DFT results

ordered Cd0.25Hg0.25Zn0.5S (Cm, No. 8), (010) biaxial strain, ε = -3.6% / DFT-PBEsol / hole mass (harmonic mean over directions): 0.306 m_e